compound & system & theory & remark & binding energy of occupied level 31 (counted from the highest, with levels of like energy grouped) [eV] & binding energy of occupied level 32 (counted from the highest, with levels of like energy grouped) [eV] & binding energy of occupied level 33 (counted from the highest, with levels of like energy grouped) [eV] \\
\hline
gaseous Cu(nacnac)(NCMe) & name: (acetonitrile)(N,N'-dimethyl-2,4-pentanediiminato)copper & G0W0@ωB97X-D3(BJ)//ωB97X-D3(BJ) & not checked against measurements & 24.6 & 27.5 & 28.5 \\